{"formula": "Mo cluster with 6 atoms on Pt(111)", "case": "lowest-energy isomer identified, without surface reaction", "xc": "DFT (PBEsol)", "remark": "the same calculation in r2SCAN+rVV10 missed its lab check; rests on an intact structure that is metastable against reacting with the surface", "−E_form per atom of the adsorbed cluster, relative to isolated adatoms (positive = stable) [eV]": 0.65, "single-atom removal energy, referenced to an isolated adatom on the surface [eV]": 0.85, "energy per atom above the bulk-metal reference [eV]": 1.03, "mean adsorption energy per atom relative to free atoms (positive = exothermic) [eV]": 6.09, "dissociation energy into adsorbed 4-atom and 2-atom clusters [eV]": 0.93, "dissociation energy into adsorbed 3-atom and 3-atom clusters [eV]": 0.53}